[r²SCAN] monoclinic Sc2RhO5 [P2/c]: magnetization M = 0.00 μB/atom